| crystal | symmetry | case | theory | remark | result |
|---|---|---|---|---|---|
| Cd5 S4 Se1 | Cm, #8 | [010] axis strained uniaxially by +3% | HSE06 | - | theoretical min. direct gap 1.867 eV; total energy per atom referenced to zero strain 3.681 meV atom⁻¹; stress along the uniaxial loading direction (positive for tension) 1.508 GPa |
| Rb2YScS4 | P-3m1 | - | r2SCAN+D3(BJ) | - | lowest q = 0 optical phonon frequency ν$_{opt}$ (minus sign if imaginary) 55.16 cm-1; relative permittivity ε$_r$ (electronic contribution, averaged over directions) 4.808; long-wavelength index of refraction (isotropic average) 2.193; birefringence Δn (n$_e$ − n$_o$) -0.251 |
| Pb5 S1 Se4 | C2/m, #12 | - | HSE12s | doubtful | average electron effective mass 0.15 m_e |
| In2 Mg6 Rh1 | P$\bar{6}$2m, #189 | - | PBEsol | - | enthalpy of formation -0.22 eV/atom |